Computed values

Formula; Space group; Functional; Result; experiment
Th2CN; R-3m, rhombohedral; HSE; calculated energy band gap 0.0 eV; -
KLiBaSrH6; F-43m, cubic; r²SCAN; cell volume per atom 16 Å³/atom; -
CoRhGe2; P21/c, monoclinic; r²SCAN; "shear modulus μ 89 GPa; Young modulus 226 GPa"; -
(10-12)-oriented ScCuSn surface; P63mc, hexagonal; RPBE; hydrogen adsorption energy calculated with the RPBE functional -0.65 eV; -
Pb(CO3)2; Pa-3; r²SCAN; E_form -1.2 eV/atom; -
yttrium hydride oxide; P21/c, monoclinic; PBE0; calculated energy band gap 5.5 eV; YHO (fcc): optical gap = 3.6 eV (film, direct allowed transitions, approximate value)
FeHfTe; F-43m, cubic; r²SCAN+rVV10; cell volume per atom 18 Å³/atom; -
(210)-oriented MgCdZnF6 surface; P42nm, tetragonal; r²SCAN; surface formation energy 0.7 J/m²; -
Pt3Si; C2/m, monoclinic; r²SCAN; E_form -0.5 eV/atom; Pt3Si (phase not stated): formation enthalpy = -211 kJ/mol (298 K)
NaZn3AlS5; P212121, orthorhombic; HSE; calculated direct gap E_g^dir 3.84 eV; -
Ni2Po; P-3m1, trigonal; r²SCAN; cell volume per atom 19 Å³/atom; -
Li2Ca3Mg2Al2N6; P21/c, monoclinic; r²SCAN+rVV10; "theoretical density 2.98 g/cm³; E_hull (compound itself excluded from the hull) -3 meV per atom; energy of cohesion 4.51 eV/atom"; -